Computed values

Formula, Symmetry, Functional, Bulk modulus [GPa]
tetragonal Y4SiAs2Se, "I-4m2, #119", DFT (r2SCAN), 78
monoclinic La6Sb3As2Te, "C2/m, #12", r²SCAN+rVV10, 63